Calculated properties

Task: estimate the r2SCAN result for Li2SrOsSi (P4/nmm).
Answer: mass density 4.68 g/cc, formation energy with respect to competing phases 46 meV atom⁻¹, energy of cohesion 3.80 eV per atom and total DOS at the Fermi energy 0.59 per eV per atom